Computed values

Ag₂BaS₄Sn [I222, orthorhombic] by r2SCAN => K/G 2.34, speed of sound (longitudinal) 3.49 km/s, transverse sound velocity 1.82 km/s, average sound velocity 2.04 km/s, Debye temperature (ΘD) 207 K, amorphous limit of the lattice thermal conductivity 0.46 W/m·K
CeLuO₃ [Pnma, orthorhombic] by r²SCAN+U => magnetic polarization J 0.16 T
Zr4MnBi [Pnma] by r2SCAN => shortest Zr–Mn bond length 2.67 Å, shortest Zr–Bi bond length 3.02 Å
CeCuTe₃Yb [Cmcm, orthorhombic] by r²SCAN+rVV10 => principal EFG component Vzz at the Cu site -0.84 ×10²¹ V/m², asymmetry parameter η of the Cu EFG tensor 0.40, Cu quadrupolar coupling constant CQ (absolute value) 4.46 MHz, highest ν_NQR(Cu) 2.29 MHz